Calculated properties

formula	space group	case	method	remark	result
ordered MgZr0.5Ti0.5 (110) surface	#99	10.5 Å film	DFT-r2SCAN	-	D(E) averaged from about 0.2 eV below to about 0.2 eV above E_F 1.110 states/eV per atom
Mg3YSc3 (0001) surface	#176	7.8 Å film	HSE03	-	D(E) averaged from about 0.2 eV below to about 0.2 eV above E_F 1.481 states/eV per atom
Ti6Pb2O (10-10) surface	#164	10.3 Å film	DFT-HSE06	-	D(E) averaged from about 0.2 eV below to about 0.2 eV above E_F 0.657 states/eV per atom
TiNbAlN (11-20) surface	#187	6.0 Å film	DFT-PBEsol	-	D(E) averaged from about 0.2 eV below to about 0.2 eV above E_F 0.641 states/eV per atom
Zr2N (10-10) surface	#164	8.5 Å film	WC	-	D(E) averaged from about 0.2 eV below to about 0.2 eV above E_F 1.274 states/eV per atom
Ru4RhAl5	-	(110) film, about 9 Å thick ({310} on the underlying cubic axes), with Ga for the outermost Al	DFT-HSE06	-	D(E) averaged from about 0.2 eV below to about 0.2 eV above E_F 0.474 states/eV per atom
Ba3Ga2Si4	#12	-	DFT-HSE06	-	D(E) averaged from about 0.2 eV below to about 0.2 eV above E_F 0.363 states/eV per atom
Zr2In (11-20) surface	#194	10.0 Å film	LDA (VWN)	-	D(E) averaged from about 0.2 eV below to about 0.2 eV above E_F 1.280 states/eV per atom
MnPt2Zn8	Immm	(010) surface, 7.0 Å film	DFT-r2SCAN	not the ground state	D(E) averaged from about 0.2 eV below to about 0.2 eV above E_F 0.338 states/eV per atom; spin polarization near E_F -6.05 %; largest on-site spin moment 4.107 μ_B
Ta3Au (110) surface	#123	4.8 Å film	mBEEF	-	D(E) averaged from about 0.2 eV below to about 0.2 eV above E_F 0.931 states/eV per atom
Ru2Ir	#164	-	DFT (LDA)	-	D(E) averaged from about 0.2 eV below to about 0.2 eV above E_F 0.815 states/eV per atom
La3Al2Sn2	Immm	(010) surface, 9.1 Å film	DFT-r2SCAN	-	D(E) averaged from about 0.2 eV below to about 0.2 eV above E_F 0.890 states/eV per atom